Simulation summary

| Crystal | Symmetry | Case | Theory | Remark | Result |
|---|---|---|---|---|---|
| a-InGaO (In:Ga = 2:1) | - | In atom (bonded to 5 O; 3.63 Å from the defect) at interstitial H (charge -1; as H on metal; nearest metals In at 1.8 Å, In at 2.0 Å, Ga at 2.7 Å, In at 3.5 Å and In at 3.6 Å) | r2SCAN | such values missed their lab check, which had only other elements; a learned potential made the glass; usually not the lowest form at this charge; includes a lasting rearrangement of the glass; the sign means little, as η is near 1 | ¹¹⁵In NQCC (C_Q) 267 MHz; EFG asymmetry parameter η 0.96 |
| gaseous ScH(OiPr)2 | - | name: hydridodiisopropoxoscandium | ωB97M-V without VV10//ωB97X-D3(BJ) | not checked against measurements | average static electronic dipole polarizability 18.5 Å3 |
| freestanding HfO2 membrane with (111) faces and 6 cation layers, derived from the polar oIII polymorph (Pca2_1) | - | P along c, adsorption of 1 OH⁻ on the P+ surface and 1 H⁺ on the P− surface per 45 Å² | r²SCAN+rVV10 | not checked against measurements | surface energy γ (mean of both faces, relative to the crystal and free H2O at 0 K) 1.28 J/m2; formation energy relative to monoclinic P21/c bulk and gas-phase H2O at 0 K 344.6 meV per cation; polymorph energy of the bulk from which the slab was cut, measured from the monoclinic (P21/c) bulk 44.8 meV per cation; reaction energy relative to the bare film per pair of charges added to the surfaces, with uptake of H2O (negative if favorable) -2.912 eV |
| diamond(111), with one H on each top C atom, after replacing 9.1 H per nm² by Cl | - | cell area 0.88 nm² | r²SCAN+rVV10 | from a provisional projection | mean ICOHP in the starting surface of the carbon–carbon back bonds that remain intact, surface C subsequently bonded to 1 added Cl -10.78 eV; ⟨ICOHP⟩ of intact C–C backbonds, after modification, surface C with 1 added Cl -10.76 eV |
| fluorinated bixbyite In2O3(111) at a bridging F coverage of 3.4 nm⁻² | - | surface In atom (bonded to 5 O, and to Cl of the adsorbate; 1.6 Å below the adsorbate-free surface's top heavy atom) beside reacted HCl (split into Cl (on In) and H (on O)), adsorbed at a surface density of 0.56 × 10¹⁴ per cm² | HSE06 ΔSCF on r²SCAN+rVV10 geometries | its lab check passed, but had no case like this; other products may be lower | indium 3d5/2 core-electron binding energy shift (ΔCEBE) from the same level in the substrate 0.95 eV |
| monoclinic ZrO2 | - | Ti_Zr, total spin moment of 0 μB in the 0 charge state and 1 μB in the -1 charge state | HISS | - | configuration-coordinate difference ΔQ between the q = 0 and q = -1 equilibrium geometries 1.57 amu^½ Å; largest shift in atomic position between the relaxed 0 and -1 charge states 0.15 Å |
| ferromagnetic Ni(100) with one Ni atom at a depth of 3.4 Å replaced by Nb | - | - | rev-vdW-DF2 | - | height of the niobium atom over the uppermost atoms of the pristine surface -3.41 Å; off-center displacement of Nb 0.04 Å; minimum Nb–Ni interatomic distance 2.49 Å; Bader charge of the niobium atom 1.18 e; change in slab magnetic moment -4.4 μB; maximum host-atom displacement 0.12 Å |
| defect complex of an oxygen vacancy and an added nitrogen atom near the a-HfO2/a-InGaZn4O7 heterointerface | - | a-HfO2 side of interface 1, d = 1.0 Å | TASK | one site in one model; a metastable level in HSE06; includes a wider rearrangement of the stack; the same calculation in HSE06 missed its lab check | thermodynamic charge-state transition energy (+5/+4) measured from the valence band top of amorphous InGaZn4O7 1.61 eV |
| Pca21 Hf0.5Zr0.5O2 with S replacing 1.56% of the anions | - | zero stress, single Hf16Zr16O63S SQS cell, homogeneous polarization switching with polar and spacer layers interchanged | PBEsol | not checked against measurements; another path to the same state is lower | ΔEsw (switching barrier) 90.1 meV per formula unit |
| bare Ta(110) | - | ordered monolayer of the thiol C11H25NS (R-SH → RS* + ½ H2, R = 11-aminoundecyl), 4.35 molecules per nm², 1 per cell | BEEF-vdW on rev-vdW-DF2 geometries | this kind of calculation missed its lab check; such changes were mostly too negative; its size may be too small, as electrons may leak into the layer | overlayer-induced change in work function ΔW -3.10 eV |
| α-cristobalite SiO2(101) with 4.9 single silanols per nm² | - | reaction O-AlBr2* + NH3 → O-AlBr(NH2)* + HBr (co-reactant's ligand exchange; following O-H* + AlBr3 → O-AlBr2* + HBr; the grafted Al is bonded to one O and one OH of the surface), 1.63 nm² cell | r²SCAN+rVV10 | other bonds change too | zero-point vibrational energy (ZPVE) correction to the energy of reaction, from separated reactants to separated products 0.01 eV |
| ZrHfO4 | Pc | V_Hf–Ta_Hf pair, polar orthorhombic phase, Hf and Zr in alternate (001) planes, charge -1, atom: Hf with 6 O at 2.01 to 2.22 Å, 3.9 Å from the defect | PBEsol ΔSCF on r²SCAN geometries | such values missed their lab check, which had only other elements; the frozen core may make Hf's shifts 10 to 20% too large | binding-energy shift of the Hf 4f photoemission peak from its position in the defect-free material -0.03 eV |